| Formula | Space group | System | Functional | Remark | Result |
|---|---|---|---|---|---|
| CuIr₄ | I4/m | - | r2SCAN | - | average DOS within approximately ±0.2 eV of the Fermi level 0.824 states/eV per atom |
| As₄HfNi₂Pd₂TiZr | Pm | - | r2SCAN | - | a-axis lattice constant 6.446 Å; cell parameter along the b axis 3.822 Å; c lattice constant 7.368 Å |
| B2 CaHg | - | (110) face, thickness t = 13.1 Å | rev-vdW-DF2 | - | specific surface energy 0.70 J/m^2 |
| Cu₁₀Sn₃ | P6₃/m | Ni_Cu (site 2 of 4), sublattice concentration 1/20 | PBEsol | doubtful | substitution energy E_sub -0.13 eV |
| Co₁₂Mo₂TiW | P6̄m2 | Pb_Mo, sublattice concentration 1/6 | PBEsol | - | substitution energy E_sub 2.68 eV |
| Cu₈Rh | I4/mmm | (110) face, thickness t = 5.4 Å | r2SCAN | - | specific surface energy 1.78 J/m^2 |
| AuNiSb | F-43m | (110) surface, 6.4 Å film | r2SCAN+rVV10 | - | vacuum work function 4.81 eV |
| As₂GaK₂Na | - | (010)-oriented film, about 7 Å thick, with cesium in place of the outermost potassium | HISS | - | conduction band minimum below the vacuum level 0.76 eV |
| HIOPb | - | 2D sheet | HSEsol | - | valence band maximum below the vacuum level 6.20 eV |
| As₄La₅P | Immm | (100) face, thickness t = 6.5 Å | LDA | - | average DOS within approximately ±0.2 eV of the Fermi level 0.521 states/eV per atom |
| Sr2Zn3 | Cmce | - | PBEsol | - | elastic Debye temperature θ_D 210.4 K |
| Ba3In2As4 | C2/m | - | SG4 | doubtful: it includes the strain energy of another functional's geometry | ΔE_f -0.79 eV per atom |